Calculated properties

Within r2SCAN+D3(BJ), Pt5Se9Te (space group Cm) is found to have an electronic DOS in a window of about ±0.4 eV centered on the Fermi energy of 0.250 states/eV per atom.